SCAN predicts that a free-standing 2D crystal of ordered MoS₁.₅Se₀.₅ has a m_e* of 0.44 m0.